DFT results

* ZrSn$_2$S$_3$Se$_3$ in R3: r2SCAN+D3(BJ) m$_h$* (harmonic average over directions) 0.456 mₑ
* Pb$_5$S$_2$Se$_2$Te in R3m: LDA (remark: doubtful) m$_h$* (harmonic average over directions) 0.124 mₑ
* MgYNO in P4/mmm: TM (remark: doubtful) m$_h$* (harmonic average over directions) 0.334 mₑ
* In$_3$Al$_3$P$_5$Sb in Cm: PBEsol m$_h$* (harmonic average over directions) 0.259 mₑ, isotropic shear modulus μ (Hill approximation) 34.19 GPa, Hill-averaged Young's modulus 88.13 GPa, polycrystalline Poisson's ratio ν (Hill average) 0.289, empirical-model Hv 5.163 GPa
* In$_2$AlPSb$_2$ in Cm: mTASK m$_h$* (harmonic average over directions) 0.172 mₑ
* Ga$_4$P$_2$AsSb in P$\bar{4}$m2: r2SCAN m$_h$* (harmonic average over directions) 0.155 mₑ
* Mg$_4$BiPN$_6$ in Cm: r2SCAN (remark: doubtful) m$_h$* (harmonic average over directions) 1.600 mₑ
* ordered Sr$_{0.25}$Ca$_{0.75}$O in P$\bar{4}$3m: r2SCAN (remark: doubtful) m$_h$* (harmonic average over directions) 3.298 mₑ
* Be$_2$Si$_2$AsP$_3$ in C2: PBEsol m$_h$* (harmonic average over directions) 0.286 mₑ, isotropic shear modulus μ (Hill approximation) 67.34 GPa, Hill-averaged Young's modulus 163.1 GPa, frequency of the highest optical mode at Γ in the computed cell 600.9 cm-1, formation energy referenced to the I$\bar{4}$2d phases of BeSiP$_2$ and BeSiAs$_2$ 3.799 meV per atom, polycrystalline Poisson's ratio ν (Hill average) 0.211
* AgCuZnSiSe$_4$ in I$\bar{4}$: SOGGA11 m$_h$* (harmonic average over directions) 0.295 mₑ
* BaSr5S2Se4 in Cm: r2SCAN m$_h$* (harmonic average over directions) 0.521 mₑ, formation energy referenced to the P$\bar{3}$m1 phases of Ba$_3$SSe$_2$ and Sr$_3$SSe$_2$ 8.933 meV per atom
* Cs$_4$TeHI in I4mm: PBEsol (remark: doubtful) m$_h$* (harmonic average over directions) 2.028 mₑ
* RbKCsTiOF$_5$ in Imm2: PBEsol (remark: doubtful) m$_h$* (harmonic average over directions) 1.550 mₑ
* CsNaHgS$_2$ in I$\bar{4}$m2: mBJ m$_h$* (harmonic average over directions) 1.092 mₑ
* TiSi3C4 in P3m1: GAM m$_h$* (harmonic average over directions) 0.736 mₑ, isotropic shear modulus μ (Hill approximation) 118.1 GPa, Hill-averaged Young's modulus 294.4 GPa, C$_{11}$ 420.2 GPa, C$_{12}$ 92.00 GPa
* Ag$_2$CdZrO$_4$ in I$\bar{4}$: r2SCAN m$_h$* (harmonic average over directions) 2.351 mₑ
* MgAl$_2$Se$_4$ in Cccm: PBEsol (remark: doubtful) m$_h$* (harmonic average over directions) 0.513 mₑ
* Mg2SrBr6 in P-62m: LAK (remark: doubtful) m$_h$* (harmonic average over directions) 0.935 mₑ
* LiTlS in P3m1: PBEsol m$_h$* (harmonic average over directions) 0.379 mₑ, isotropic shear modulus μ (Hill approximation) 7.70 GPa, Hill-averaged Young's modulus 20.22 GPa, C$_{11}$ 43.10 GPa, C$_{12}$ 17.84 GPa
* BeZnI$_4$ in I222: r2SCAN+D3(BJ) m$_h$* (harmonic average over directions) 0.747 mₑ
* YScIn2N4 in I-4m2: PBEsol (remark: doubtful) m$_h$* (harmonic average over directions) 0.807 mₑ
* Ga$_2$STe$_2$ in Cc: GAM m$_h$* (harmonic average over directions) 0.472 mₑ
* CaHg$_2$ZnS$_4$ in P3m1: MS-PBEl m$_h$* (harmonic average over directions) 0.439 mₑ
* Ca$_3$NF$_3$ in P2$_1$/m: MS1 (remark: doubtful) m$_h$* (harmonic average over directions) 1.938 mₑ